DFT results

As measured, GeO2 (rutile, P42/mnm) at ambient pressure has a band gap of 4.68 eV.
Task: estimate the GW (G0W0@PBE) result for rutile GeO2 (P42/mnm) (at 16 GPa).
Answer: calculated E<sub>g</sub> (direct) 5.041 eV